tetragonal Fe₃B₂ (space group P4/mbm) was studied in PBEsol+DMFT, where its largest lasting moment of a d shell in the paramagnet equals 1.090 μB, its largest instantaneous moment of a d shell equals 2.019 μB and its mass enhancement of the quasiparticles equals 2.659.
The (1 0 0) facet of tetragonal IrPd₃ (space group I4/mmm) (film thickness 5.8 Å) was studied in r2SCAN+SOC, where its density of states within about 0.2 eV of the Fermi level equals 1.486 states/eV per atom.
Within GGA-PBEsol, Pt_Al× (next to 6 Al, 2 Cu and 6 Ni) in tetragonal PtNi₄CuAl₆ (space group P4mm) (periodic cell with 24 atoms) is found to have a density of states within about 0.4 eV of the Fermi level of 0.411 states/eV per atom.
Within HSEsol, the (1 1 0) facet of orthorhombic Ti₃GeC (space group Cmcm) (film thickness 12.1 Å) (remark: doubtful: it includes the strain energy of another functional's geometry) is found to have a surface energy of 2.85 J/m².
Hfᵢ× in hexagonal Hf₄GaAsN₂ (space group P-6m2) (32-atom simulation cell, with respect to the elemental phases) was studied in PET-MAD-S 1.6 (machine-learned potential), where its formation energy equals 1.77 eV.
monoclinic K₂SnBr₄ (space group C2/m) was studied in HSEsol, where its calculated smallest direct gap equals 3.201 eV.
Ir_Ru (site 1 of 2) in tetragonal Hf₅Ru₃ (space group P4/mmm) (1/12 substitution) was studied in r2SCAN+SOC, where its density of states within about 0.4 eV of the Fermi level equals 0.672 states/eV per atom.
Within r²SCAN, the (010) surface of Ba3Pd2Cu2 (space group C2/m) (4.4 Å film) is found to have a work function of 2.02 eV.
Within LDA, the (10-10) surface of CoCuSn2 (space group P-3m1) (10.3 Å film) is found to have a work function of 4.35 eV.
hexagonal YNi₂Ga (space group P6₃/mmc) was studied in r2SCAN+rVV10, where its density of states within about 0.4 eV of the Fermi level equals 0.577 states/eV per atom.
Within r²SCAN, trigonal NbMoSeTe₃ (space group P3m1) is found to have a density of states within about 0.4 eV of the Fermi level of 0.329 states/eV per atom, a spin polarisation near the Fermi level of -21.04 % and a largest spin moment on one atom of 0.574 μB.
The (0001) facet of rhombohedral Ta₂Mo₅ (space group R-3m) (film thickness 19.3 Å) was studied in GGA-PBEsol, where its surface energy equals 3.27 J/m².